Crystal & Symmetry & Case & Theory & Remark & Result \\
\hline
Si-I & - & In-Ni pair (In(Si)–Ni(i)), μ_tot(q = +1) = 0 μB, μ_tot(q = 0) = 1 μB & r2SCAN & such values missed their lab check & emission FWHM at 0 K for electron capture in charge state +1 0.09 eV \\
vacant Si site on the Si-terminated (10-11) facet of NbSi2 in the C40 structure & - & surface reconstructed within the as-cleaved cell, lowest-energy structure found & r2SCAN & this method missed its lab check on pure metals' adatoms; its lowest form is 2 × Si vacancy plus Si adatom; a lower path may exist; this form of the face wouldn't be stable in equilibrium & saddle-point energy for migration across [010] relative to the path's lowest metastable state 1.10 eV; saddle-point energy for hopping across [010], referenced to the unreconstructed defect 1.12 eV \\
AlRu & Pm-3m & site-exchange disorder, long-range order parameter S = 0.75 (S = 1 fully ordered, S = 0 fully random), ferromagnetic starting moments & LDA on PBEsol geometries & - & site-averaged absolute magnetic moment 0.02 Bohr magnetons; largest local magnetic moment magnitude 1.10 Bohr magnetons \\
hydroxylated α-cristobalite SiO2(101) with 4.9 single silanols per nm² & - & etch step (*O)SiF3 + HF(g) + NH3(g) → *OH + NH3(g) + SiF4(g) (HF breaking the last Si-O back bond, with NH3 as the proton's relay; once the site has reacted with 2 HF), 1.63 nm² slab cell & RPBE//r²SCAN+rVV10 & r2SCAN+rVV10 missed its lab check on barriers; a higher saddle may lie on the way; a lower path may exist & energy barrier from the start of the reaction path 0.95 eV; apparent activation barrier relative to the separated reactants 0.04 eV; reverse barrier from the adsorbed products 0.46 eV; overall barrier including desorption (largest rise from any state to a later one) 0.95 eV \\
amorphous In-Ga-Zn-O (In:Ga:Zn = 2:3:1) & - & O atom (bonded to 3 Ga; 3.32 Å from the defect) at an O vacancy holding one H (charge -1; as H on metal; the missing O was bonded to 1 In, 2 Ga and 1 Zn; nearest metals Zn at 1.6 Å, Ga at 2.0 Å, Ga at 2.1 Å, In at 2.5 Å and Ga at 2.9 Å) & HSE06 on r²SCAN geometries & such values missed their lab check; a learned potential made the glass; it may ionize in a larger cell; metals trap two of the electrons, and in HSE06 such forms are almost never as stable as charge +1 & NQCC C_Q for ¹⁷O 5.50 MHz \\
HfSiO4 & I4_1/amd & Ti-vacancy pair (Ti(Hf)–Va(O)), charge -2, spin 1, about Cs symmetry, nucleus: Ti with 6 O at 2.21 to 2.55 Å, part of the defect and with the most spin & r²SCAN on HSE06 geometries & - & ∫(ρ↑ − ρ↓) dV over the atom's Voronoi cell 1.590 electrons \\
Rh & Fm-3m & randomly distributed substitutional Ta on Rh sites, c = 5.8/100 per lattice site, no phonons, direction-averaged & PBEsol + Kubo-Greenwood & - & residual electrical resistivity 15.6 μΩ-cm; residual electrical resistivity normalized by defect concentration 2.7 μΩ cm per % of sites \\
clean rutile TiO2(110) & - & F atom (bonded to 2 Ti of the surface) of reacted MoF6 (split into F4MoO (with O from the slab, on O and Ti) and 2 × F (on Ti)), coverage 0.87 × 10¹⁴ cm⁻² & r²SCAN on r²SCAN+rVV10 geometries & other products may be lower & Bader atomic charge q(F) in the electronic ground state -0.70 e; F Bader charge (core-hole state, incl. hole charge) 0.00 e; Bader electrons gained by the adsorbate upon core-hole creation (overestimates the charge transfer) 0.20 \\